SnTeS4 (Pmn21), Bi substituting for Te, 1 in 4 by DFT-LDA (remark: doubtful: it includes the strain energy of another functional's geometry) => substitution energy E$_{sub}$ -0.31 eV
Mo$_{3}$TaS$_{4}$Se$_{4}$ (P1), Te$_\text{Se}$ center (site 3 of 4), 1 in 8 by BEEF-vdW => DOS within ~0.4 eV of E$_{F}$ 0.313 states/eV per atom
GdB$_{2}$ (P6/mmm), (11$\bar{2}$0) slab, 4.9 Å film by DFT (PBEsol) => net magnetization 2.34 μB/atom
AlAg$_{5}$La$_{6}$, (010)-oriented film, about 8 Å thick ({110} on the underlying cubic axes), with Au for the outermost Ag by DFT (PBEsol) => work function 2.99 eV
Sb$_{2}$AsS$_{2}$ (C2/m), two-dimensional crystal, 1 layer by r²SCAN+D3(BJ) => ionization potential (IP) 4.62 eV
Ga$_{3}$HgAgBa (P6$_{3}$/mmc) by r2SCAN meta-GGA => atomic volume 22.6 Å3/atom
IrNdP (I4$_{1}$md) by DFT (PBEsol) => atomic volume 19.0 Å3/atom
TaNiO$_{4}$ (I4$_{1}$md) by N12-SX => net magnetization 0.17 μB/atom
NiIr$_{3}$, (100)-oriented film, about 8 Å thick by HSE06 hybrid DFT => calculated energy gap 0.00 eV
Ti$_{3}$PN (Cmcm), (110) slab, 12.1 Å film by BEEF-vdW => work function 3.95 eV
Ag$_{4}$Pd$_{5}$Mg (P4/mmm) by rMS-RPBEl => DOS within ~0.2 eV of E$_{F}$ 0.291 states/eV per atom
MnCu2O5 (C2/m), neutral Cu-on-Mn antisite, 32-atom cell by r2SCAN meta-GGA => average nearest-neighbor outward relaxation at the defect site 0.152 Å, largest displacement of a host atom 0.473 Å
NbTa$_{3}$BaO$_{6}$ (Pmmm) by TM => DOS within ~0.4 eV of E$_{F}$ 0.219 states/eV per atom
CuAu$_{2}$ (I4/mmm), Cd$_\text{Au}$ center, 1 in 18 by MACE-MPA-0 (machine-learned potential) => substitution energy E$_{sub}$ -0.19 eV
Ba$_{3}$GeO (Pnma) by HSE06 hybrid DFT => atomic volume 31.0 Å3/atom
B$_{3}$N$_{2}$As (P3m1) by GFN1-xTB (tight binding) => DOS within ~0.4 eV of E$_{F}$ 0.014 states/eV per atom